Simulation summary

According to RPBE on r2SCAN geometries, Sn interstitial in a-W₃₆Si₁₄N₅₀ (largest-void insertion with ionic relaxation, mean of the per-site values) (remark: the same calculation in r2SCAN missed its lab check; a learned potential made the glass; other atoms move most in some hops; some hops don't start from their lowest state; single hops understate the barrier to diffusion) has a minimum migration energy for one hop of 2.20 eV.
At the RPBE on r2SCAN geometries level, In interstitial in a-Ti₄₂Si₈N₅₀ (largest-void insertion with ionic relaxation, mean of the per-site values) (remark: the same calculation in r2SCAN missed its lab check; a learned potential made the glass; single hops understate the barrier to diffusion) shows a minimum migration energy for one hop of 2.15 eV and a saddle-point solution energy of the lowest-barrier hop vs. bulk In of 3.55 eV.
At the RPBE on r2SCAN geometries level, an extra Be atom in amorphous Ru70Ta30 (relaxed from the largest voids, mean over sites) (remark: the same calculation in r2SCAN missed its lab check; a learned potential made the glass; some hops end in hardly any well; single hops understate the barrier to diffusion) shows a minimum migration energy for one hop of 1.17 eV.
At the PBEsol on r2SCAN geometries level, Ge interstitial in a-Ru₃₇Ta₃₇N₂₆ (largest-void insertion with ionic relaxation, mean of the per-site values) (remark: the same calculation in r2SCAN missed its lab check; a learned potential made the glass; other atoms move most in some hops; single hops understate the barrier to diffusion) shows a minimum migration energy for one hop of 1.14 eV and a saddle-point solution energy of the lowest-barrier hop vs. bulk Ge of 1.80 eV.
According to PBEsol on r2SCAN geometries, Zn interstitial in a-Ti₄₇N₃₃O₂₀ (largest-void insertion with ionic relaxation, mean of the per-site values) (remark: the same calculation in r2SCAN missed its lab check; a learned potential made the glass; the glass settled further at some sites; single hops understate the barrier to diffusion) has a minimum migration energy for one hop of 1.10 eV and a saddle-point solution energy of the lowest-barrier hop vs. bulk Zn of 2.24 eV.
According to r2SCAN, Li interstitial in a-Ta₅₀N₃₂O₁₈ (largest-void insertion with ionic relaxation, mean of the per-site values) (remark: this method missed its lab check; a learned potential made the glass; the glass settled further at some sites; single hops understate the barrier to diffusion) has a minimum migration energy for one hop of 1.56 eV and a saddle-point solution energy of the lowest-barrier hop vs. bulk Li of 0.19 eV.